{"formula": "Mg7CdGe4O16", "sg": "C2221", "case": "middle pair", "xc": "hybrid DFT (HSE06)", "shortest Cd–Cd distance [angstrom]": 5.089}
{"formula": "Sc4CdGa11", "sg": "Amm2", "case": "close pair", "xc": "DFT (r2SCAN)", "shortest Cd–Cd distance [angstrom]": 2.914}
{"formula": "Mn₃Al₈CdSi", "sg": "P1", "case": "near configuration", "xc": "DFT (r2SCAN)", "shortest Cd–Cd distance [angstrom]": 2.821}
{"formula": "CdAg₅Al₁₀", "sg": "Cm", "case": "near configuration", "xc": "DFT (r2SCAN)", "shortest Cd–Cd distance [angstrom]": 2.971}
{"formula": "Sr₄Mg₂In₆Al₇Cd", "sg": "Amm2", "case": "middle dopant–dopant configuration", "xc": "DFT (r2SCAN)", "shortest Cd–Cd distance [angstrom]": 4.606}
{"formula": "Ta₄CdRh₁₁", "sg": "Ama2", "case": "far configuration", "xc": "DFT (r2SCAN)", "shortest Cd–Cd distance [angstrom]": 4.811}
{"formula": "Hf₅CdSi₄", "sg": "Imma", "case": "far configuration", "xc": "DFT (r2SCAN)", "shortest Cd–Cd distance [angstrom]": 4.956}